r2SCAN+rVV10 predicts that the reaction I(g) → I(surface) on initially clean Si(111)-(2×2) adatom–rest-atom surface after adsorption of 11.7 I atoms per nm² (surface area of 1.53 nm² per cell) (remark: this method missed its lab check on metals; a rebuilt layer, which a real surface needn't reach) has an average reaction energy from zero to this coverage of -2.20 eV.
rev-vdW-DF2//r2SCAN+rVV10 gives the reaction 1/2 F2(g) → F(surface) on hexagonal 4H-SiC(11-20), initially bare, with F adsorbed at 1.9 per nm² (surface area of 1.07 nm² per cell) (remark: r2SCAN+rVV10 missed its lab check on metals) an average reaction energy from zero to this coverage of -4.40 eV.